Al4AsInP4 (space group R3m, No. 160), (11-20) surface, 7.9 Å film by LAK (remark: doubtful: it includes the strain energy of another functional's geometry) -> γ_surf 0.91 J m-2
Ge2MoTi2 (space group P4/mbm, No. 127), (101) surface, 12.3 Å film by GGA-PBEsol -> γ_surf 2.30 J m-2
NbW4Zr (space group F-43m, No. 216) by DFT-LDA -> density of states within about 0.4 eV of the Fermi energy 0.643 states/eV per atom
A15 Nb3Al (space group Pm-3n), Au substituting for Al, 1 in 8 by TM (remark: doubtful: it includes the strain energy of another functional's geometry) -> energy of substitution 0.08 eV
CaCu6Y2 (space group P6/mmm, No. 191), (10-10) surface, 18.8 Å film by HSE06 hybrid DFT (remark: doubtful: it includes the strain energy of another functional's geometry) -> γ_surf 1.20 J m-2
PdAu2Sn2Sb2 (space group C2/m), (110) surface, 3.9 Å film by HSE06 hybrid DFT (remark: doubtful: it includes the strain energy of another functional's geometry) -> γ_surf 0.58 J m-2
AlLa2Pd6 (space group R-3m, No. 166), (10-11) surface, 9.6 Å film by HSE06 hybrid DFT -> work function φ 3.71 eV
C3Ta2Zr (space group I4/mmm, No. 139), (001) surface, 6.8 Å film by r²SCAN+rVV10 (remark: doubtful) -> density of states within about 0.2 eV of the Fermi energy 0.238 states/eV per atom
LaSc2Al3 (space group P4/mmm), (110) surface, 12.2 Å film by r²SCAN+SOC -> density of states within about 0.2 eV of the Fermi energy 0.529 states/eV per atom
Cd3Hg3S5Te (space group P3m1), Al substituting for Hg (site 3 of 3), 1 in 9 by DFT-LDA (remark: doubtful) -> total magnetization of the cell 0.000 μ_B, largest local spin magnetic moment μ_spin 0.000 μ_B
GdS2 (space group P21/c), (001) surface, 11.6 Å film by HISS -> electron affinity (EA) 3.61 eV
GaMgPt2 (space group P63/mmc, No. 194) by GGA-PBEsol -> lowest zone-centre optic mode frequency (negative when imaginary) 54.06 cm-1